Calculated properties

ZrMoO5 in C2/c, oxygen vacancy defect by r²SCAN, against HSE06's band edges → energy separation between the deepest defect level and the nearest band edge 0.96 eV
NbS2Br2 in C2/m, hydrogen in an interstitial position by r²SCAN+rVV10, against HSE06's band edges → energy separation between the deepest defect level and the nearest band edge 1.07 eV, donor ionization energy ΔE_D from the conduction band edge 1.69 eV, acceptor charge transition level referenced to the VBM 1.07 eV, formation energy of interstitial H⁺ with the Fermi level at the valence band maximum 1.16 eV
Na2ZrS3 in C2/m, P on S's site by r²SCAN+rVV10, against HSE06's band edges → energy separation between the deepest defect level and the nearest band edge 1.14 eV, donor ionization energy ΔE_D from the conduction band edge 1.58 eV, acceptor transition level of the dopant relative to the valence-band maximum 1.14 eV